DFT results

Formula  Space group  System  Functional  Result
monoclinic Cl₄I₂Li₃Na₃(110)  P2/m  3.5 Å thick layer  PBEsol  average distance from each atom to its closest neighbor 2.437 Å; film thickness t from the outermost nuclear positions 2.846 Å; shortest interatomic distance 2.196 Å
monoclinic Ge₃Si₄  Cm  neutral Si antisite on the Ge site (site 3 of 6), 42 atoms per supercell  RPBE  calculated largest eigenvalue gap in the neighborhood of the Fermi level 0.492 eV; calculated gap between the highest occupied and lowest unoccupied levels 0.492 eV
Fe6Co5Ni  Cmmm  -  EAM (force field)  modulus of rigidity (Hill average) 63.87 GPa; VRH-averaged elastic modulus E 171.1 GPa; ν_VRH 0.340; longitudinal sound velocity vl (polycrystalline) 5.607 km s⁻¹; transverse acoustic velocity vT in polycrystalline form 2.764 km s⁻¹; ΘD (elastic) 410.6 K
monoclinic AlAs₂GaIn₄P₄  P2  -  PBEsol  a 5.796 Å; lattice constant b 5.799 Å; lattice parameter c 9.182 Å